DFT results

compound, symmetry, case, method, surface energy [J/m^2]
tetragonal CaNiN (101) surface, P4₂/mmc, no spin, r2SCAN+rVV10, 1.66
Pt2Hg, Fd-3m, (111) surface, DFT-PBE, 0.57
cubic ScRu₃C (111) surface, Pm3̄m, -, DFT (r2SCAN), 2.58
cubic La₂PtAu (110) surface, Fm3̄m, -, r2SCAN+rVV10, 0.93
trigonal ordered K₀.₅Na₁.₅ThP₂ (0001) surface, P3̄m1, -, r2SCAN+rVV10, 0.20
tetragonal SrAl₄ (100) surface, I4/mmm, -, r2SCAN+rVV10, 0.97
trigonal Ga₂O₃ (0001) surface, P3̄m1, -, r2SCAN+rVV10, 0.23
cubic Ra₃BiN (110) surface, Pm3̄m, -, r2SCAN+rVV10, 0.48
tetragonal Nb₂Sn₅ (100) surface, P4/mbm, -, r2SCAN+rVV10, 0.53
cubic NaNi₂Ga (100) surface, Fm3̄m, -, DFT (r2SCAN), 0.03
tetragonal Lu₂Ir₂Bi (001) surface, I4/mmm, -, r2SCAN+rVV10, 0.91
tetragonal LaRuSb (001) surface, P4/nmm, -, DFT (r2SCAN), 0.40
Sc3BTe, Pm-3m, (100) surface, r2SCAN+rVV10, 1.13
AgCd, Pm-3m, (110) surface, DFT (r2SCAN), 0.84
Re5Si3, I4/mcm, (101) surface, DFT (r2SCAN), 1.85
CsPt2P2, C2/m, "(001) surface, another cut", DFT (r2SCAN), 0.52
trigonal Li₃BiO₃ (0001) surface, P3̄, -, r2SCAN+D4, 0.10
orthorhombic Pd₈P (001) surface, Pnma, -, DFT (r2SCAN), 1.48
tetragonal RaAuBi (101) surface, I4₁md, -, r2SCAN+rVV10, 0.72
hexagonal La₃TiSb₅ (112̄0) surface, P6₃/mcm, -, r2SCAN+rVV10, 0.87
Ba3Ir4Sn4, I-43m, (411) surface, r2SCAN+rVV10, 1.18
hexagonal LaNiIn (101̄0) surface, P6̄2m, no spin, DFT (r2SCAN), 1.15
face-centered cubic La (111) surface, -, -, DFT-PBE, 0.69
tetragonal KNi₂P₂ (001) surface, I4/mmm, no spin, DFT-PBE, 0.35
hexagonal La₃Mg₃Ni₂Au (213̄1) surface, P6̄2m, no spin, DFT (r2SCAN), 0.96
tetragonal CsLiIr₄Si₃ (001) surface, P4/mmm, another cut, DFT-PBE, 0.45
Pd3Bi2S2, I213, "(110) surface, another cut", DFT (r2SCAN), 0.59
tetragonal BaAlSi (001) surface, P4/nmm, -, DFT-PBE, 0.21
AcMgSi, P63/mmc, (0001) surface, DFT (r2SCAN), 0.81
orthorhombic WCoP (012) surface, Pnma, no spin, DFT (r2SCAN), 2.32
hexagonal MgAl₃C₃ (101̄2) surface, P6₃/mmc, -, DFT (r2SCAN), 1.52
CaPt2Ge2, I4/mmm, (001) surface, r2SCAN+rVV10, 1.19